At the N12-SX level, monoclinic Bi₂PbTe₂Se₂ [P2/m, #10] (uniaxially strained by +3% along [100]) shows a theoretical smallest valence-to-conduction band gap at the same k-point of 0.850 eV.